Computed values

formula  symmetry  system  theory  remark  result
rhombohedral RhAl$_{3}$S$_{6}$ (11-20) surface  R-3  6.0 Å thick layer  r2SCAN  -  electron affinity (EA) 5.56 eV
triclinic In$_{4}$Al$_{3}$P$_{2}$As$_{5}$  P1  neutral P vacancy (next to 3 Al and 1 In), 28-atom supercell  PBEsol  doubtful  net spin magnetic moment per cell 0.105 Bohr magnetons; maximum site-projected spin moment 0.011 Bohr magnetons
orthorhombic Ba$_{2}$Pt$_{3}$PdGa$_{4}$  C222  neutral Pt-on-Ga antisite (site 2 of 3), 30-atom supercell  WC  -  N(E) within ~0.4 eV of E$_{F}$ 0.504 states/eV per atom
tetragonal MgSc$_{5}$Pt$_{4}$ (101) surface  P4/mmm  9.8 Å thick layer  HSE12s  -  calculated E$_{g}$ 0.00 eV